DFT results

gaseous RuOBr3, name: tribromooxoruthenium / B2GP-PLYP-D3(BJ)//ωB97X-D3(BJ) (remark: not checked against measurements) / ionization energy without geometry relaxation 9.17 eV / adiabatic ionisation energy 9.01 eV / vertical electron affinity 3.25 eV / adiabatic electron affinity (EA_a) 3.63 eV
reaction Ni(cyclo[CCHCHCHCH])(NO)* → Ni(NO)* + cyclo[CCHCHCHCH]* on Ni-terminated δ-Ni2Si(100) (axes b < a < c) / optB88-vdW//rev-vdW-DF2 (remark: this method puts whole depositions too far uphill) / energy change of the surface reaction, each species adsorbed on its own 0.09 eV
polar orthorhombic (Pca21) HfO2 with Si on 3.12% of the cation sites and uncompensated vacancies on 1.56% of the O sites, stress-free, one quasi-random Hf31SiO63 cell, single domain, axis 1 the long one and 3 along the polarization as counted from fluorite / DFT (LDA) (remark: not checked against measurements) / d33 -3.1 pm/V / d31 -1.4 pm/V / d32 -1.4 pm/V / d15 -2.0 pm/V / d24 8.4 pm/V / thin-film piezoelectric coefficient d33,f along c, substrate-clamped -4.10 pm/V
4H-silicon carbide, Wᵢ, 4H polytype, charge +3, spin 1/2, about Cs symmetry, nucleus: Si with 4 C at 1.83 to 1.99 Å and 1 W at 2.50 Å, 2.5 Å from the atom with the most spin, mean of 2 alike / DFT-HSE06 (remark: the isotropic part lacks core polarization) / ²⁹Si principal hyperfine coupling constant (smallest in magnitude) 11.5 MHz / ²⁹Si hyperfine parameter A2 (principal values ordered by magnitude) 14.2 MHz / silicon-29 hyperfine interaction along the principal axis of strongest coupling 15.6 MHz
CaBe2Ge2-type SrPd₂Sb₂, r2SCAN structure / r²SCAN + Boltzmann transport with a constant mean free path (remark: this method missed its lab check; so anisotropic that a polycrystal's value can lie far from the mean) / ordinary low-field Hall coefficient RH for B ∥ a at 295 K (negative for electrons) 3.06 ×10⁻¹⁰ m³/C / ordinary Hall resistivity per unit field ρH/B at 295 K for weak B along c (negative for electron-like conduction) -1.89 ×10⁻¹⁰ m³/C / orientationally averaged weak-field ordinary Hall coefficient at 295 K 1.41 ×10⁻¹⁰ m³/C
reaction Ru(cymene)* + O* → Ru(cyclo[C(C(CH3)2)CHCHC(CH3)CHCH])* + OH* on Ru(10-11), cymene: p-cymene / r²SCAN+rVV10//rev-vdW-DF2 (remark: this method puts whole depositions too far uphill) / energy change of the surface reaction, each species adsorbed on its own -0.29 eV
reaction AlH2(dmap)* → AlH(dmap)* + H* on Al/Ni-terminated NiAl(110), dmap: 1-dimethylamino-2-propoxide / RPBE//rev-vdW-DF2 (remark: this method puts whole depositions too far uphill) / energy change of the surface reaction, each species adsorbed on its own -0.25 eV
In-doped wurtzite AlN with In on 16.7% of cation sites, (0001) film at +1% biaxial strain, one quasi-random Al40In8N48 cell / DFT-PBEsol (remark: not checked against measurements) / static k value perpendicular to the c-axis at fixed strain 9.15 / static dielectric constant along c at fixed strain 10.67